Calculated properties

[DFT-PBEsol] monoclinic O8SiY4 in C2/m, at p = 3 GPa (remark: doubtful: two programs disagree under PBEsol): hole effective mass (harmonic mean over directions) = 3.624 m_0
[DFT-r2SCAN] Fe4CoGe2 in R-3m: density of states within about 0.2 eV of the Fermi energy = 0.564 states/eV per atom, spin polarization P close to the Fermi level = -19.68 %, maximum local spin moment = 2.587 Bohr magnetons
[mBJ] monoclinic ordered Cd2Ge0.5Si0.5O4 in P2/m, in the unit cell of Cd4SnSiO8: theoretical band gap Eg = 2.4 eV
[DFT-PBEsol] alpha-uranium(VI) oxide in P-3m1: structural energy difference relative to the P212121 form = 3.53 meV/atom
[PBEsol+D3] tetragonal AsBaHMg in P4/nmm: Debye temperature from elastic wave velocities = 293.2 K
[DFT-r2SCAN] orthorhombic S2SeY2 in Immm: volume = 28 Å³/atom
[optPBE-vdW] tetragonal Al2LaPd2 in P4/nmm, +0.5% (001) biaxial strain: density of states within about 0.2 eV of the Fermi energy = 0.702 states/eV per atom, energy relative to the unstrained structure = 0.076 meV/atom, half-trace of the in-plane stress tensor (compression negative) = 0.324 GPa
[DFT (LDA)] orthorhombic AgZr2 in Cmmm (remark: doubtful: it includes the strain energy of another functional's geometry): ΔEf = 0.0 eV per atom